DFT results

| crystal | case | functional | remark | decadic logarithm of the forward rate constant in 1/s, corrected for zero-point energy, at 125 °C | decadic logarithm of the forward rate constant in 1/s, corrected for zero-point energy, at 400 °C | log10 k_−1 (k_−1 in s⁻¹, reverse step, ZPE-corrected) at 125 °C | log10 k_−1 (k_−1 in s⁻¹, reverse step, ZPE-corrected) at 400 °C |
|---|---|---|---|---|---|---|---|
| an O vacancy near the interface of HfSiO4 on Si(001) | 0.4 Å into the amorphous HfSiO4 from interface 1, the upper (001) face of Si against HfSiO4, total charge 0, reaction: the O vacancy + H2 → 2 H on its cations | r2SCAN + transition-state theory with a kT/h prefactor | one path at one site in one model; not checked against measurements | 4.0 | 7.9 | 1.1 | 6.2 |
| Si dangling bond backed by C_2O in the interface region of SiO2 on the 3C-SiC(001) substrate | 0.8 Å into the 3C-SiC from interface 1, total charge +1, reaction: Si-H + H on an anion → bare Si + H2 | HSE06 + transition-state theory with a kT/h prefactor | one path at one site in one model; a higher saddle may be missing; this method missed its lab check | -1.8 | 4.5 | -1.5 | 4.6 |